Calculated properties

formula  symmetry  case  method  remark  result
IrSi  Pnma  Ga migration by the vacancy mechanism, on Si's site, paired with a vacancy of Si, axes b < a < c  DFT (r2SCAN)  not checked against measurements  solute–vacancy binding energy (positive = attractive) 0.15 eV
H2* dissociation to 2 H* on acac/Ru(10-15) at 2.4 acac/nm²  -  1.69 nm² cell, acac: acetylacetonate  harmonic transition-state theory on optB88-vdW//rev-vdW-DF2  the same calculation in rev-vdW-DF2 missed its lab check on clean surfaces' barriers; it may split as it lands  decadic logarithm of the forward rate coefficient in s⁻¹ at 200 °C 12.4; decadic logarithm of the forward rate coefficient in s⁻¹ at 300 °C 12.5; decadic logarithm of the forward rate coefficient in s⁻¹ at 400 °C 12.6
reaction of HF2⁻ with SiF3-C6H5 in water that breaks the Si-C bond (cluster model of an as-made or post-plasma low-k film)  -  microsolvated by 3 extra waters, 1 mol/L etchant, associative route  ωB97M-V/SMD//B3LYP-D4  this method missed its lab check; no saddle was found, so a constrained structure stands in for it  Gibbs free energy of the first transition state (Si-F bond formation) relative to the separated reactants at 25 °C 29.7 kJ mol⁻¹
reaction AlH(acac)* → Al(acac)* + H* on Al-terminated NiAl(100)  -  acac: acetylacetonate  RPBE//rev-vdW-DF2  this method puts whole depositions too far uphill  energy of reaction with all species adsorbed separately 0.30 eV
•N≡Si2Ga dangling bond with an added F, near the interface of Si3N4 on polar-face Al0.25Ga0.75N  -  1.4 Å inside a-Si3N4, from interface 1, the metal face (0001) of Al0.25Ga0.75N against Si3N4  HISS  one site in one model; the carrier is trapped on other atoms nearby; the site was built around H, so may be tight; a lower structure may be missing; a nearby site is lower; a lower state of another sort isn't counted; not checked against measurements  fluorine binding energy (positive when bound, relative to the free atom) for a charge-conserving reaction at q = 0 1.47 eV
amorphous mixed oxide of indium, gallium and zinc in the atomic proportions 1:4:1  -  O atom (bonded to 1 In and 2 Ga; 3.75 Å from the defect) at interstitial H (charge -1; as a hydroxyl; nearest metals Ga at 2.5 Å, Zn at 2.5 Å, Ga at 2.5 Å, Ga at 2.5 Å and Ga at 2.7 Å)  HSE06 on r2SCAN geometries  such values missed their lab check; a learned potential made the glass; metals trap two of the electrons, and in HSE06 such forms are almost never as stable as charge +1; includes a lasting rearrangement of the glass  ¹⁷O quadrupole coupling constant (C_Q) 6.15 MHz
gaseous Hf(OH)3  -  name: trihydroxohafnium  binary-encounter-Bethe (BEB) theory on G0W0 levels//ωB97X-D3(BJ)  not checked against measurements  Maxwell-averaged electron ionisation rate coefficient ⟨σv⟩ at T_e = 2 eV 9.9e-16 m³/s; Maxwell-averaged electron ionisation rate coefficient ⟨σv⟩ at T_e = 3 eV 4.7e-15 m³/s; Maxwell-averaged electron ionisation rate coefficient ⟨σv⟩ at T_e = 5 eV 2.1e-14 m³/s; Maxwell-averaged electron ionisation rate coefficient ⟨σv⟩ at T_e = 10 eV 8.8e-14 m³/s
first transition state in the aqueous cleavage of the Si-Si bond of SiH(OSiH3)2-SiH3 (a cluster model of silicon's native oxide) by F⁻ with NH4⁺  -  3 further explicit waters, etchant at 1 mol/L, its parts already together, associative path; at this point: Si-F forms  B3LYP-D4/C-PCM  -  Si–Si(leaving group) distance 2.334 Å; imag. freq. (abs. value) 67 1/cm; Si···F distance for the bond being formed 2.207 Å; attack angle relative to the bond to the leaving group 75 deg
monoclinic HfO2  P2_1/c, No. 14  Hf-site Tc, charge +1, spin 1, about C1 symmetry, nucleus: O with 1 Tc at 1.99 Å and 2 Hf at 2.09 Å, 1.99 Å from the atom with the most spin  hybrid DFT (HSE06)  -  isotropic ¹⁷O hyperfine constant A_iso -2.53 MHz; anisotropic ¹⁷O hyperfine coupling constant b (A∥ = a + 2b) -3.06 MHz; ¹⁷O nuclear quadrupole coupling e²Qq/h -4.25 MHz; η_EFG 0.45; N↑ − N↓ in the atom's Voronoi cell 0.035 electrons; integrated s spin density inside the atomic PAW sphere 0.001 electrons
CH adlayer on Al-terminated tetragonal D0₂₃ ZrAl3(110)  -  slab area 1.47 × 10⁻¹⁴ cm² per cell  rev-vdW-DF2  the surface itself rearranges  work function of the adsorbate-covered surface at 10.2 per nm² 4.28 eV; Bader net charge per adsorbed species (mean) at 10.2/nm² -1.99 e
bare TiN(100)  -  I atom (in I3Si; bonded to Si, and to Ti of the surface; one of 2 alike) of reacted SiI4 (split into I3Si (on Ti) and I (on Ti)), coverage 0.86 per nm²  r2SCAN ΔSCF on r2SCAN+rVV10 geometries  not checked against measurements; other products may be lower  I 3d5/2 BE shift (after adding the work function of the surface without adsorbates, reference: I attached to Si in SiI4 vapor) -3.54 eV; I 3d5/2 BE shift, initial-state part (adsorbate-free surface WF added, reference: I bonded to Si in gas-phase SiI4) -1.53 eV; electronic relaxation part of the work-function-corrected iodine 3d5/2 XPS shift vs. I attached to Si in SiI4 vapour (Φ of the adsorbate-free surface added) -2.01 eV
amorphous mixed oxide of indium, gallium and zinc in the atomic proportions 2:3:1  -  Ga atom (bonded to 4 O; 3.96 Å from the defect) at interstitial H (charge -1; as H on metal; nearest metals Zn at 1.6 Å, Ga at 1.7 Å, Ga at 3.2 Å, Ga at 3.5 Å and Zn at 3.6 Å)  DFT (r2SCAN)  not checked against measurements; a learned potential made the glass; usually not the lowest form at this charge; without the cell's charged background, about 0.2 eV higher per unit of positive charge; with the core hole its sign may differ  ΔE_B(Ga 1s, initial state) with respect to the pristine-film Ga average 0.36 eV; initial-state gallium 1s core-electron binding energy minus that of the same atom without the defect 0.27 eV
O vacancy near the interfaces of Hf0.5Zr0.5O2 over SiO2 on Si(001)  -  3.6 Å into the amorphous Hf0.5Zr0.5O2 from interface 2, the first interface of SiO2 with Hf0.5Zr0.5O2, at a site bonded to 1 Hf + 3 Zr  hybrid DFT (HSE06)  one site in one model; one charge is only metastable; the glass itself may hold the carrier; the defect moves or rebonds away from this site; a nearby site is lower; a lower state of another sort isn't counted; not converged with the cell's size; a lower structure may be missing; this method missed its lab check; includes rebonding  unrelaxed charge transition level (+2 → +1, initial-state geometry) with respect to the valence band top of Si 2.05 eV; mass-weighted atomic displacement on charge capture or emission, ΔQ (+2/+1) 13.0 amu^½ Å
lone Pd adatom on bare anatase TiO2(101)  -  -  r2SCAN+rVV10  this method missed its lab check on metal adatoms  energy of adsorption from the free atom (negative for stable adsorption) -2.101 eV
clean monoclinic ZrO2(-111) surface  -  F atom (bonded to C, and to Zr of the surface; F-C 1.44 Å, F-surface Zr 2.56 Å; one of 2 alike) of intact adsorbed hexafluorobutadiene, adsorbate coverage of 0.75 per nm²  r2SCAN ΔSCF on r2SCAN+rVV10 geometries  its lab check passed, but had no case like this; at best metastable, as a reacted form is lower  F 1s binding energy (referenced to the vacuum level of the adsorbate-free surface, calibrated to one measured line) 691.77 eV
θ-Al2O3  C2/m, No. 12  pair made of Al-site Mg and Al-site Ga, charge 0, spin 1/2, on the Al site with 4 O at a mean 1.77 Å and the Al site with 6 O at a mean 1.93 Å, about C1 symmetry, nucleus: Ga with 4 O at 1.82 to 1.84 Å, part of the defect, 4.23 Å from the atom with the most spin  hybrid DFT (HSE06)  HSE06, which gave the structure, may spread the hole too far  ⁶⁹Ga quadrupole coupling constant 17.0 MHz; η_EFG 0.85; N↑ − N↓ in the atom's Voronoi cell 0.000 electrons
reaction Al(EtCp)(CH3)2* → Al(CH3)2* + (EtCp)* on Al-terminated RuAl(100)  -  -  r2SCAN+rVV10//rev-vdW-DF2  the same calculation in rev-vdW-DF2 missed its lab check; an adsorbate's ring lies on the surface, and has nearly left its metal  activation barrier relative to the adsorbed reactant 0.58 eV
reaction Ti(N(CH3)2)2Cl2* → Ti(N(CH3)2)Cl2* + N(CH3)2* on Al-terminated Al3Ti(110) precovered with 7.1 CH3 per nm²  -  slab area 1.4 × 10⁻¹⁴ cm² per cell  r2SCAN+rVV10//rev-vdW-DF2  the same calculation in rev-vdW-DF2 missed its lab check on clean surfaces' barriers; an adsorbed state may be short-lived; the layer has a lower arrangement that the search missed; the layer rearranges into a higher form than its reference, and a lower one may exist; the search may have missed a lower arrangement of the layer; the layer is metastable; only an estimate, as no saddle converged  activation barrier relative to the adsorbed reactant 2.95 eV
reaction Cu(CH3CH(CH2)CH3)* + H* → Cu* + CH3CH(CH3)CH3* on Al/Cu-terminated η2-CuAl(001) (axes b < c < a)  -  -  RPBE//rev-vdW-DF2  a lower minimum lies just before the saddle  E_a relative to separately adsorbed reactants 0.94 eV
H3PO4-induced splitting of the Si–N bond in a water-solvated silicon nitride cluster (SiF3-NHSi(NH2)3)  -  associative alternative to the lowest reaction path identified, at 1 M etchant with 3 more explicit waters  ωB97M-V/SMD//B3LYP-D4  this method missed its lab check; ωB97M-V's Si-N barriers are far below those from measured etch rates  Δ‡G at 25 °C (greatest increase from the reactants or any preceding local minimum) 38.8 kJ mol⁻¹
O interstitial close to the Si(111)/SiO2 interface  -  depth 0.7 Å in Si (interface 1), bonded to 2 Si in charge state 0 and to 2 Si in charge state -2  DFT (r2SCAN)  one site in one model; shallow levels aren't counted  stable charge state throughout the Si band gap 0.00 e
indium gallium oxide (amorphous, 2 In per 1 Ga)  -  O atom (bonded to 1 In and 2 Ga at 1.85 to 2.14 Å), quenched sample no. 3, free of defects  r2SCAN with semicore states  such values missed their lab check; a learned potential made the glass  ¹⁷O quadrupole coupling constant (C_Q) -2.86 MHz
amorphous-phase Nb2O5  -  reaction Nb-O + H2 → Nb-H + H-O of one molecule with one Nb-O bond, single site chosen for a low-energy TS and product: bond length 1.88 Å, Nb under attack bound to 5 O, departing O bound to 2 Nb with a bond angle of 99°  transition-state theory on r2SCAN+rVV10  not checked against measurements; a learned potential made the glass; reducing the cations instead may be far more favourable; the attacked bond doesn't fully break; no tunnelling or back reaction  log10 of the frequency factor in s⁻¹ at 25 °C, zero-point term included 14.2; log10 of the frequency factor in s⁻¹ at 400 °C, zero-point term included 13.5; log10 of the frequency factor in s⁻¹ at 900 °C, zero-point term included 13.2
amorphous In-Zn oxide (In:Zn = 1:1)  -  In atom (bonded to 5 O and 1 H; to 5 O without the defect; 1.93 Å from the defect) at an O vacancy holding two H (charge 0; as two H on metals; the missing O was bonded to 3 In; nearest metals In at 1.9 Å, In at 2.3 Å, In at 2.4 Å, Zn at 3.2 Å and Zn at 3.3 Å)  DFT (r2SCAN)  not checked against measurements; a learned potential made the glass; includes a lasting rearrangement of the glass; with the core hole its sign may differ  ΔE_B(In 1s, initial state) with respect to the pristine-film In average 0.07 eV; initial-state indium 1s core-electron binding energy minus that of the same atom without the defect -0.28 eV
CoSi  P213  free-standing 1.35 nm diameter [110] nanowire, 84 atoms per repeat, as Co42Si42  DFT (r2SCAN)  magnetic here, unlike the bulk, perhaps spuriously  largest local magnetic moment on any atom 1.51 μB; minimum local magnetic moment (negative if antiparallel to the largest) -0.38 μB; signed sum of atomic magnetic moments in the 84-atom cell 22.89 μB
transition state of the gas-phase abstraction Ni(Me-amd)2 + CH3 → Ni(CH3NC(CH3)NCH2)(Me-amd) + CH4  -  doublet path; Me-amd: N,N'-dimethylacetamidinate  ωB97X-D3(BJ)  -  C···H separation in the bond undergoing cleavage 1.26 Å; MBO(C–H) for the breaking bond 0.63; incipient C–H bond distance 1.49 Å; Mayer bond order between the bond-forming C and H atoms 0.41
In2O3 with an amorphous structure  -  In atom (bonded to 6 O; 3.14 Å from the defect) at interstitial H (charge +1; as a hydroxyl; nearest metals In at 2.5 Å, In at 2.6 Å, In at 2.7 Å, In at 2.8 Å and In at 3.0 Å)  LAK on r2SCAN geometries  such values missed their lab check, which had only other elements; a learned potential made the glass  C_Q (e²qQ/h) of ¹¹⁵In 189 MHz
clean (10-10) surface of AlN  -  surface N atom (bonded to 3 Al, and to C of the adsorbate; 0.1 Å below the adsorbate-free surface's top heavy atom) beside intact adsorbed CoCp(CO)2, adsorbate coverage of 1.08 per nm²  PBEsol ΔSCF on r2SCAN+rVV10 geometries  its lab check passed, but had no case like this  N 1s binding energy (referenced to the vacuum level of the adsorbate-free surface, calibrated to one measured line) 402.69 eV; N 1s binding energy shift relative to the substrate peak 1.34 eV
MoBr4(ads) → MoBr3(ads) + Br(ads) on Mo(110) at a CO precoverage of 10.7 nm⁻²  -  slab area 1.12 × 10⁻¹⁴ cm² per cell  optB88-vdW//rev-vdW-DF2  the same calculation in rev-vdW-DF2 missed its lab check on clean surfaces' barriers; any barrier to entering the layer is left out  apparent activation barrier, referenced to the gas-phase reactant -1.42 eV
Al on Si's site with added H near the interface of nitrided SiO2 on the polar faces of 4H-SiC  -  0.5 Å from interface 1 into the 4H-SiC, Si-face (0001) 4H-SiC in contact with nitrided SiO2  DFT (r2SCAN)  one site in one model; its depth differs with its charge; not checked against measurements  binding energy with respect to free atomic hydrogen (positive when bound) for E_F at the valence band edge of 4H-SiC 4.24 eV; E_b vs. free H atom (E_F = E_v + E_g/2 in 4H-SiC, > 0 if bound) 2.93 eV
AlP (F-43m) at 6.25% C occupancy of the P site (1.5×10²¹ C atoms per cm³)  -  neutral dopants on a regular lattice, r2SCAN cell of the dopant-free crystal, SOC off  TASK on r2SCAN geometries  not checked against measurements  valence band maximum relative to the Fermi level in the undoped crystal with the same hole density and a uniform neutralising background 0.211 eV
Ir(CH2CHCH2)2* → Ir(CH2CHCH2)(CH2CHCH)* + H* on Ir(111)  -  -  harmonic transition-state theory on RPBE//rev-vdW-DF2  -  decadic logarithm of the forward rate coefficient in s⁻¹ at 200 °C 8.5; decadic logarithm of the forward rate coefficient in s⁻¹ at 300 °C 9.3; decadic logarithm of the forward rate coefficient in s⁻¹ at 400 °C 9.8; log10 k_b (s⁻¹ per site, unit coverages) at 300 °C 6.1